Calculated properties

Crystal & Symmetry & Method & Result \\
\hline
Tl3SBr & C2/m & r2SCAN+rVV10 & dNN(Tl–S) 2.85 Å; dNN(Tl–Br) 3.30 Å \\
C4H14F2N2O10P2U2 & P-1 & r2SCAN+rVV10 & dNN(N–H) 1.03 Å; dNN(H–C) 1.09 Å; dNN(H–P) 1.40 Å; dNN(P–O) 1.52 Å; dNN(U–O) 1.78 Å; dNN(H–F) 1.86 Å \\
C16H14AuI3N2S4 & P2_1/m & r2SCAN+rVV10 & dNN(I–I) 2.91 Å \\
GeI2O6F2 & P2_1 & r2SCAN+rVV10 & dNN(Ge–F) 1.79 Å; dNN(I–O) 1.81 Å \\
CuHgI3 & C2/m & r2SCAN+rVV10 & dNN(Cu–I) 2.51 Å; dNN(Hg–I) 2.74 Å \\
C8H9BF5NS & P-1 & r2SCAN+rVV10 & dNN(H–N) 1.02 Å; dNN(C–H) 1.09 Å; dNN(H–B) 1.20 Å; dNN(C–F) 1.33 Å; dNN(C–C) 1.38 Å; dNN(C–S) 1.76 Å \\
Na2VBr2Cl2 & Cmmm & r2SCAN+U+rVV10 & dNN(V–Cl) 2.52 Å; dNN(V–Br) 2.67 Å; dNN(Na–Cl) 2.75 Å \\
PdPt3Ga4 & R3 & r²SCAN & dNN(Pt–Ga) 2.57 Å; dNN(Pd–Ga) 2.58 Å \\